Calculated properties

1. surface obtained by adding 1.2 S atoms per nm² to bare Mo(110), recoil ejection of Mo from the surface, out-of-plane outward kick to Mo, recoil energy 7.748 eV, surface bonds 10 Mo-Mo and 1 Mo-S, 1.66 Å below the highest atom, 0.84 nm² cell, T 0 K, one MD run: r2SCAN molecular dynamics magnetic moment within the Mo's atomic spheres (at 146.1 fs) 4.45 μB, magnetic moment within the Mo's atomic spheres (at 192.81 fs) 4.52 μB, magnetic moment within the Mo's atomic spheres (at 252.26 fs) 4.55 μB